neutral complex [TiO(C<sub>3</sub>H<sub>2</sub>O<sub>4</sub>)(H<sub>2</sub>O)<sub>3</sub>] in water, octahedral, singlet, ligand bound by 2 carboxyl O; ligand, in any protonation state: malonate
functional: B3LYP-D4/C-PCM with 12 explicit outer waters
mean bond length from Ti to the ligand's carboxyl O: 1.992 Å
mean bond length from Ti to oxo: 1.644 Å
mean bond length from Ti to water: 2.243 Å
number of hydrogen bonds donated to the outer waters: 6
number of hydrogen bonds accepted from the outer waters: 6